CaU2N4 (R-3m) was studied in r²SCAN, where its net magnetization equals 0.0 μ_B/atom.

Rb<sub>2</sub>TiH<sub>6</sub> (P-6m2) was studied in r²SCAN, where its net magnetization equals 0.0 μ_B/atom.

Within r2SCAN+U, LiMoP2O7 (C2) is found to have a net magnetization of 0.0 μ_B/atom.

LiZn<sub>2</sub>AlTe<sub>4</sub> (I-42m) was studied in LDA, where its net magnetization equals 0.0 μ_B/atom.

Within HSE06, SrAgP (P-6m2) is found to have a net magnetization of 0.0 μ_B/atom.

Mg<sub>2</sub>HfSe<sub>4</sub> (Imma) was studied in r²SCAN, where its net magnetization equals 0.0 μ_B/atom.

Within PBE, ScZrNi (P4/mbm) is found to have a net magnetization of 0.0 μ_B/atom.

Within r2SCAN+rVV10, AgBiP<sub>2</sub>S<sub>6</sub> (R3) is found to have a net magnetization of 0.0 μ_B/atom.

Sc<sub>2</sub>RuB<sub>6</sub> (Pmma) was studied in PBE, where its net magnetization equals 0.0 μ_B/atom.

Within HSE06, calcium magnesium tungstate (Ca<sub>2</sub>MgWO<sub>6</sub>) (I4/m) is found to have a net magnetization of 0.0 μ_B/atom.

Within r²SCAN, BaCaGe (Pnma) is found to have a net magnetization of 0.0 μ_B/atom.

Within r²SCAN, rubidium aluminium molybdate (RbAlMo<sub>2</sub>O<sub>8</sub>) (P-3m1) is found to have a net magnetization of 0.0 μ_B/atom.

Within r2SCAN+U+rVV10, Tl<sub>2</sub>FeAuCl<sub>6</sub> (I4/mmm) is found to have a net magnetization of 0.0 μ_B/atom.

Within r2SCAN+rVV10, barium manganese carbonate (BaMn(CO<sub>3</sub>)<sub>2</sub>) (P6<sub>3</sub>/m) is found to have a net magnetization of 0.0 μ_B/atom.

InRhO<sub>2</sub>(OH)<sub>2</sub> (R3m) was studied in r²SCAN, where its net magnetization equals 0.0 μ_B/atom.

Within r²SCAN, K2PtH4 (P4/mmm) is found to have a net magnetization of 0.0 μ_B/atom.

Within r²SCAN, YCu<sub>3</sub>O<sub>6</sub> (C2/m) is found to have a net magnetization of 0.0 μ_B/atom.

KLa<sub>5</sub>Bi<sub>4</sub>Te<sub>2</sub> (P-3m1) was studied in optB86b-vdW, where its net magnetization equals 0.0 μ_B/atom.

LiNi₂CuB₂ (P2₁) was studied in r²SCAN, where its net magnetization equals 0.0 μ_B/atom.

Within r²SCAN, Li2MnOsO6 (R3) (remark: the magnetic order is undecided) is found to have a net magnetization of 0.0 μ_B/atom.

Within r2SCAN+rVV10, LaRhSe (P2<sub>1</sub>3) is found to have a net magnetization of 0.0 μ_B/atom.

Within r²SCAN, Y<sub>3</sub>MgH<sub>4</sub> (P4/mmm) is found to have a net magnetization of 0.0 μ_B/atom.

ThGaAl (P6<sub>3</sub>/mmc) was studied in r²SCAN, where its net magnetization equals 0.0 μ_B/atom.

Within r2SCAN+rVV10, Na<sub>5</sub>InS<sub>4</sub> (P2<sub>1</sub>2<sub>1</sub>2) is found to have a net magnetization of 0.0 μ_B/atom.